- In4AlAsSb4 (space group R3m): PET-MAD-S 1.6+D3(BJ) (machine-learned potential) (remark: without LO-TO splitting) highest-frequency Γ mode without LO–TO splitting 315 cm⁻¹